With B2GP-PLYP-D3(BJ)//ωB97X-D3(BJ), we obtain for the gas-phase EI fragmentation pathway CH$_2$SH + e⁻ → HSCH + H⁺ + 2e⁻ (parent molecule: sulfanylmethyl radical) (remark: not checked against measurements) a thermochemical threshold energy at 0 K of 17.34 eV.
Calculations on gaseous VS (name: vanadium monosulfide) with r2SCAN-D4//ωB97X-D3(BJ) (remark: not checked against measurements; a ground state's spin is unsure) yield an adiabatic electron affinity of 1.11 eV and an anion vertical detachment energy of 1.13 eV.
With RPBE//rev-vdW-DF2, we obtain for *CHCHCHC + *O → *CCHCHC + *OH on Mo(110) (remark: not checked against measurements) a reaction energy (each species adsorbed separately) of 0.80 eV.
Calculations on Si on the Ga site next to a vacancy on the Ga sublattice in GaInO$_4$Zn (space group P2/m) (Ga and Zn ordered in rows, charge -1, spin 1/2, about C1 symmetry, nucleus: Ga with 5 O at 1.85 to 2.20 Å, 1.89 Å from the atom with the most spin) with hybrid DFT (HSE06) (remark: this charge is never the stable one) yield a quadrupole coupling eQVzz/h of ⁶⁹Ga of -14.4 MHz, a field-gradient asymmetry η of 0.15, a net spin on the atom (in its Voronoi cell) of -0.010 electrons, a net s spin on the atom (in its PAW sphere) of -0.005 electrons, a net p spin on the atom (in its PAW sphere) of -0.010 electrons and a net d spin on the atom (in its PAW sphere) of 0.001 electrons.
With harmonic transition-state theory on RPBE//rev-vdW-DF2, we obtain for the decomposition of HCN* into CH* and N* over Ni/Si-terminated NiSi(010) (lattice constants ordered b < a < c) a log10 of the forward rate constant in s⁻¹ (200 °C) of -0.1, a log10 of the forward rate constant in s⁻¹ (300 °C) of 2.1, a log10 of the forward rate constant in s⁻¹ (400 °C) of 3.7, a log10 of the backward rate constant in s⁻¹ (300 °C, per site at unit coverages) of -2.9 and a log10 of the reaction probability per collision from the gas (300 °C) of -4.8.
Calculations on the 10 non-hydroxyl O atoms (those within 4 Å of the defect) at interstitial H (charge -1; as a hydroxyl; nearest metals Zn at 2.4 Å, Zn at 2.7 Å, In at 2.7 Å, In at 2.7 Å and In at 2.8 Å) in amorphous In-Ga-Zn-O (In:Ga:Zn = 1:3:6) with DFT (r2SCAN) (remark: not checked against measurements; a learned potential made the glass; metals trap two of the electrons, and in HSE06 such forms are almost never as stable as charge +1; includes a lasting rearrangement of the glass; without the cell's charged background, about 0.2 eV higher per unit of positive charge) yield a mean initial-state O 1s binding-energy shift (relative to the same atoms without the defect) of -0.17 eV.
Calculations on the gas-phase dissociative ionization e⁻ + Ga(OEt) → Ga + OEt⁺ (rearranged) + 2 e⁻ with r2SCAN-D4//ωB97X-D3(BJ) (remark: not checked against measurements) yield a thermochemical threshold energy at 0 K of 10.36 eV.
Calculations on the etch step (*O)2SiF2 + H2O(g) → (*O)SiF2(OH) + *OH (H2O breaking the Si-O back bond) on amorphous SiO$_2$ slab carrying 4.1 F atoms per nm² of surface (cleavage of the 1.61 Å bond of the Si initially coordinated by F at 1.56 and 1.58 Å and O at 1.60 and 1.61 Å, cell area 1.45 nm²) with rev-vdW-DF2//r2SCAN+rVV10 (remark: not checked against measurements; one patch of a glass that a learned potential made; one site of one small amorphous model; the surface is metastable, as it has a lower form) yield an adsorption energy before reaction (negative if bound) of -0.31 eV, a reaction energy (from the separated reactants to the product) of -0.04 eV and a reaction energy (from the separated reactants to the product, at the best site found) of -0.30 eV.
Calculations on the reaction Si-H + HF → Si-F + H2 of one molecule with one Si-H bond in amorphous SiCN:H with a hydrogen content of 21 at.% (simulation cell Si$_{46}$N$_{32}$C$_{26}$H$_{28}$) (at one Si–H bond of length 1.48 Å chosen for an energetically low product, with nearest neighbours 1 H and 3 N for the attacked atom and 1 Si for the leaving atom) with r2SCAN on r2SCAN+rVV10 geometries (remark: not checked against measurements; the glass is a bond-switching model; this glass's gap and easiest reactions may be those of defects) yield an energy of the molecule beside the bond before it reacts (relative to the free gas and the empty glass) of -0.33 eV.
Calculations on La on C's site in 3C-SiC (space group F-43m) (charge +3, La relaxed off the site, no free-carrier scattering, 1e20 defects/cm³) with HSE06 (partly with r2SCAN force constants) + T-matrix and Boltzmann transport (remark: the same calculation in r2SCAN missed its lab check on dopants that give free carriers; the defect's scattering is probably a little low; may not be converged in the phonon mesh; from a small supercell, whose images affect the defect strongly) yield a lattice thermal conductivity at 300 K (with only the defect's force-constant change) of 193 W/(m K).
With CCSD(T)//ωB97X-D3(BJ), we obtain for the gas-phase dissociative ionization e⁻ + GeMeI3 → GeI3 + CH3⁺ + 2 e⁻ (remark: not checked against measurements) a thermochemical threshold energy at 0 K of 12.82 eV.
Calculations on Si in place of one Rh atom 0.8 Å below the Si-terminated MnP-type RhSi(011) surface (b < a < c setting) with RPBE on rescaled rev-vdW-DF2 geometries (remark: the same calculation in rev-vdW-DF2 missed its lab check on pure metals; metastable, as a structure with a displaced host atom lies lower; reference state: a whole plane shifted sideways, so it may depend on the slab's size) yield a segregation energy (from the like site 3.3 Å deep, negative if this site is favored) of -0.40 eV.
With HSE06-D3(BJ)//r2SCAN+rVV10, we obtain for the etch step (*N)2(*NH)SiH + H2O(g) → (*N)2SiH(OH)···*NH2 (H2O adding across the Si-N back bond (to *NH)) on NH$_2$/NH-terminated β-Si$_3$N$_4$(0001) (6.0 NH$_2$/nm², 6.0 NH/nm²) (simulation box with 1.50 nm² in-plane area) a calculated gap of the thin slab with its surface states (before the step) of 4.24 eV, a highest occupied level of the slab (before the step, relative to vacuum) of -4.95 eV, a lowest unoccupied level of the slab (before the step, relative to vacuum) of -0.71 eV, a calculated gap of the thin slab with its surface states (at the transition state) of 4.37 eV and a calculated gap of the thin slab with its surface states (with the products adsorbed) of 4.25 eV.
With r2SCAN+rVV10, we obtain for the band of the bend of SiH bonded to three Si (mixed with the symmetric Si-C stretch of CH3 bonded to Si; 3 modes per cell) at the reacting site after the step Si-H* + SiMe3Cl → Si-SiMe3* + HCl on hydrogen-terminated silicon (100)-(2×1) with one hydrogen atom at each end of every dimer (computational cell 1.2 nm² in area) (remark: the product may have lower forms) a harmonic wavenumber of the band's lowest mode of 607 cm-1, a harmonic wavenumber of the band's highest mode of 631 cm-1, a harmonic wavenumber (as seen by a field normal to the surface) of 625 cm-1 and a harmonic wavenumber (as seen by a field parallel to the surface) of 612 cm-1.
Calculations on reacted W(CO)6 (split into C5O5W (on Al and Ni) and CO (on Ni)) on clean NiAl(110) (surface coverage 1.08 nm⁻²) with r2SCAN on r2SCAN+rVV10 geometries (remark: other products may be lower) yield a work function with the adsorbate of 5.17 eV.
Calculations on an O atom (bonded to 1 Ga and 3 Zn; 3.22 Å from the defect) at an O vacancy holding two H (charge +2; as one H on metal and a hydroxyl; the missing O was bonded to 1 In and 2 Ga; nearest metals Ga at 1.6 Å, Ga at 2.0 Å, In at 2.6 Å, Ga at 3.2 Å and Ga at 3.3 Å) in amorphous In-Ga-Zn-O (In:Ga:Zn = 1:4:1) with HSE06 on r2SCAN geometries (remark: such values missed their lab check; a learned potential made the glass) yield a quadrupole coupling C_Q of ¹⁷O of -2.24 MHz.
Calculations on the amorphous phase of Mo$_{72}$N$_{18}$O$_{10}$ (quenched from the melt) with DFT (PBEsol) (remark: a learned potential made the glass) yield a typical distance from O to the nearest O of 2.65 Å, a typical distance from O to the nearest N of 2.76 Å, a typical distance from O to the nearest Mo of 2.03 Å, a typical distance from N to the nearest N of 3.03 Å, a typical distance from N to the nearest Mo of 2.03 Å and a typical distance from Mo to the nearest Mo of 2.58 Å.
Calculations on interstitial Ru in monoclinic HfO2 (space group P21/c) (charge +3, spin 1/2, about Ci symmetry, nucleus: O with 1 Ru at 2.01 Å and 3 Hf at 2.13 to 2.22 Å, 2.01 Å from the atom with the most spin, mean of 2 alike) with r2SCAN on HSE06 geometries yield a quadrupole coupling eQVzz/h of ¹⁷O of -4.04 MHz and a net spin on the atom (in its Voronoi cell) of 0.038 electrons.
With RPBE on r2SCAN geometries, we obtain for vacancy-mediated Cu diffusion in CHf (space group Fm$\bar{3}$m) (occupying the Hf lattice site, associated with a missing Hf atom) (remark: the same calculation in r2SCAN missed its lab check; a lower path may be missing) an activation energy of diffusion at a fixed vacancy concentration of 2.00 eV.
With r2SCAN+rVV10, we obtain for perovskite CaTiO$_3$ with 1 Ti replaced by Sn in a supercell of 8 formula units (stress-free, space group P1, pseudocubic axes a ≤ b ≤ c) (remark: not checked against measurements; functionals disagree on how polar it is; includes local shifts around the defects) a mean polar displacement of Ti along a of 0.000 Å, a mean polar displacement of Ti along b of 0.029 Å and a mean polar displacement of Ti along c of 0.032 Å.
Calculations on the reactant complex of the gas-phase protolysis Pt(CH2CHCH2)2 + HCOOH → Pt(CH2CHCH2)(HCOO) + CH3CHCH2 (singlet) with PBE0-D3(BJ)//ωB97X-D3(BJ) (remark: not checked against measurements) yield an enthalpy at 298 K relative to the separated reactants of -32.0 kJ/mol.
Calculations on the gas-phase EI fragmentation pathway PbO$_2$ + e⁻ → PbO + O⁺ + 2e⁻ with ωB97M-V//ωB97X-D3(BJ) (remark: not checked against measurements) yield a thermochemical threshold energy at 0 K of 15.37 eV.
With PBE0-D3(BJ)//ωB97X-D3(BJ), we obtain for the gas-phase dissociative ionization e⁻ + SiCl3(OiPr) → SiCl2(OiPr) + Cl⁺ + 2 e⁻ (remark: not checked against measurements) a thermochemical threshold energy at 0 K of 17.67 eV.
With scalar-relativistic r2SCAN, we obtain for an isolated pair of neutral V and W atoms (lowest electronic state found, spin-unrestricted) an expectation value of S² (1.3 Å apart) of 0.75, an expectation value of S² (1.4 Å apart) of 0.75, an expectation value of S² (1.5 Å apart) of 0.76, an expectation value of S² (1.6 Å apart) of 0.76, an expectation value of S² (1.8 Å apart) of 1.37 and an expectation value of S² (2 Å apart) of 2.25.
Calculations on Heusler Pd$_2$ScSn (geometry optimized at the r²SCAN level) with HSE06 + Boltzmann transport with a constant relaxation time (remark: the same calculation in r2SCAN missed its lab check on Hall coefficients for a constant mean free path) yield an ordinary weak-field Hall coefficient at 295 K (negative if electron-like) of 3.11 ×10⁻¹⁰ m³/C.
With scalar-relativistic r2SCAN, we obtain for the isolated neutral Sb–Ba diatomic system (in the lowest electronic state located) a highest occupied orbital energy (1.4 Å apart) of -2.36 eV, a highest occupied orbital energy (1.5 Å apart) of -2.13 eV, a highest occupied orbital energy (1.6 Å apart) of -2.83 eV, a highest occupied orbital energy (1.8 Å apart) of -2.81 eV, a highest occupied orbital energy (2 Å apart) of -2.74 eV and a highest occupied orbital energy (2.2 Å apart) of -3.23 eV.
With r2SCAN+rVV10, we obtain for GeH4 adsorbed on bare RuAl(110) (coverage 1.00 per nm², reacted: split into GeH2 (on Ru) and 2 × H (on Ru), 2 Ge-H bonds opened) (remark: this method missed its lab check) a reactive adsorption energy from the gas (negative if exothermic) of -3.28 eV.
With r2SCAN+rVV10, we obtain for polar orthorhombic (Pca21) ZrO$_2$ with In on 6.25% of the cation sites and Ta on 6.25% of the cation sites (relaxed lattice parameters and positions (zero stress), one Zr$_{28}$In$_2$Ta$_2$O$_{64}$ SQS, no configurational averaging) a mean Bader charge of In of 2.03 e, a mean Bader charge of Zr of 2.69 e, a mean Bader charge of Ta of 3.04 e and a mean Bader charge of O of -1.34 e.
With transition-state theory on r2SCAN+rVV10, we obtain for tetrakis(dimethylamido)hafnium adsorbed on a full inhibitor layer of C6H6 (bound by C6H6 → C6H6*; 2.5 per nm²), less one molecule per cell, on bare Ru(0001) (1.57 nm² cell) (remark: not checked against measurements; the inhibitors move aside, over an unknown barrier; with estimated vibrations) a Arrhenius activation energy of molecular desorption (250 °C) of 1.17 eV, a log10 of the prefactor of molecular desorption in s⁻¹ (250 °C) of 23.6, a log10 of the rate constant of molecular desorption in s⁻¹ (150 °C) of 9.6 and a log10 of the rate constant of molecular desorption in s⁻¹ (250 °C) of 12.3.
Calculations on the gas-phase reaction CH3CHCHCCH → CH3CHCCCH + H with RPBE//PBE0-D3(BJ) (remark: not checked against measurements) yield a reaction enthalpy at 298 K of 375.3 kJ/mol.
With r2SCAN+rVV10, we obtain for polar Pca2₁ HfO$_2$ containing Ca on 3.12% of cation sites together with compensating O-site vacancies on 1.56% of O sites ((001) thin film, in-plane biaxial strain -2%, one Hf$_{31}$CaO$_{63}$ quasirandom supercell, homogeneous ferroelectric switching with the path passing through the tetragonal polymorph) (remark: not checked against measurements) a switching barrier of 69.6 meV per formula unit, an energy of the reversed state relative to the start, with the dopants left in place of 22.0 meV per formula unit and a spontaneous polarization (half the charge switched along c) of 55.2 μC/cm².
Calculations on the substitution of CH$_4$N$_2$S for H$_2$O in aqueous [Zn(H$_2$O)$_6$]²⁺ to form [Zn(CH$_4$N$_2$S)(H$_2$O)$_5$]²⁺ (ligand, in any protonation state: thiourea) with DLPNO-CCSD(T)/CBS//B3LYP-D4 plus ωB97M-V/SMD solvation with no outer waters (remark: the same calculation in ωB97M-V/SMD missed its lab check; the method's mean absolute error on like measurements is 9.5 log units) yield a log10 of the binding constant at 25 °C of -1.1.